{"compound": "ordered RhAsSe₀.₅S₀.₅", "space_group": "Pm", "method": "MACE-MPA-0+D3(BJ) (machine-learned potential)", "largest normal-mode wavenumber at the simulation cell's Brillouin-zone center [cm^-1]": 312.8, "excess enthalpy over a mechanical mixture of Pmn21 RhAsS and Pmn21 RhAsSe [meV per atom]": 11.04}
{"compound": "TaVZr₂", "space_group": "R3̄m", "method": "HSE06", "remark": "not the ground state; doubtful: the cells may be in different spin or electronic states, so their differences needn't come from the stated change", "largest normal-mode wavenumber at the simulation cell's Brillouin-zone center [cm^-1]": 218.3}
{"compound": "In₂HgCu₂Se₃S₂", "space_group": "Cm", "method": "BEEF-vdW", "largest normal-mode wavenumber at the simulation cell's Brillouin-zone center [cm^-1]": 292.4}
{"compound": "hafnia", "space_group": "Pa3̄", "system": "constrained to the PtO₂ lattice", "method": "vdW-DF3-opt2", "largest normal-mode wavenumber at the simulation cell's Brillouin-zone center [cm^-1]": 812.5}
{"compound": "PdTeIBr", "space_group": "P2₁/m", "method": "r2SCAN+D3(BJ)", "largest normal-mode wavenumber at the simulation cell's Brillouin-zone center [cm^-1]": 214.3}
{"compound": "LuSF", "space_group": "P4/nmm", "method": "HSE06", "largest normal-mode wavenumber at the simulation cell's Brillouin-zone center [cm^-1]": 385.5}
{"compound": "SnTi₂Sr₂O₈", "space_group": "C2/m", "method": "MACE-MPA-0 (machine-learned potential)", "largest normal-mode wavenumber at the simulation cell's Brillouin-zone center [cm^-1]": 625.2}
{"compound": "ordered GaP₀.₅As₀.₅", "space_group": "Pmc2₁", "method": "PBEsol", "largest normal-mode wavenumber at the simulation cell's Brillouin-zone center [cm^-1]": 361.5}